Calculated properties

| Formula | Symmetry | Case | Theory | Remark | Formation energy per atom [eV atom⁻¹] |
|---|---|---|---|---|---|
| GeSi2C2Sn | Imm2 | - | PBEsol+D3(BJ) | doubtful: it includes the strain energy of another functional's geometry | 0.31 |
| ScGaN₂ | No. 156 | - | PET-OMat-S (machine-learned potential) | - | -1.05 |
| SbI₄ | No. 74 | - | PBE+D3(BJ) | - | -0.50 |
| MnFe₆Pd | No. 123 | - | PBE | - | 0.07 |
| HfTa₂WC₄ | No. 160 | - | PBEsol | - | -0.59 |
| RbNaCuBr₄ | No. 119 | - | PBEsol | - | -1.04 |
| GeSi3O8 | P321 | P321 order with 12% unlike pairs | WC | doubtful: it includes the strain energy of another functional's geometry | -2.35 |
| BaPbSn₂Se₆ | No. 123 | - | LAK | doubtful: it includes the strain energy of another functional's geometry | -0.47 |